Ga for Ge in plane 3 (site 5, with 2 Ge and 2 Si as neighbours) at a contact of amorphous Ti0.50(Si,Ge)0.50 on Si0.5Ge0.5, wide sample 7
functional: r2SCAN (VASP, relaxed)
dopant segregation energy referenced to the bulk: -0.204 eV
ΦBn shift: 0.199 eV
added volume ΔV from the dopant: -1.26 Å³

wide sample 7 of the Si0.5Ge0.5/amorphous Ti0.50(Si,Ge)0.50 interface with Sb in place of Si at site 2 of layer 2 (surrounded by 2 Ge and 2 Si)
functional: r2SCAN (VASP, relaxed)
dopant segregation energy referenced to the bulk: -0.812 eV
ΦBn shift: -0.139 eV
added volume ΔV from the dopant: 9.35 Å³

In impurity occupying Si site 4 in the amorphous Ti0.50Si0.50 contact film on Si (sample 15, neighbouring atoms: 6 Ti and 2 Si)
functional: r2SCAN (our DFT code, on VASP's structure)
dopant segregation energy referenced to the bulk: -1.39 eV
ΦBn shift: -0.158 eV

Si-site Ga at the junction of amorphous Zr0.50Si0.50 with Si (sample no. 1, layer 1, site no. 1, local environment: 1 Zr, 4 Si)
functional: PET-MAD (a learned potential, unrelaxed)
dopant segregation energy referenced to the bulk: -0.294 eV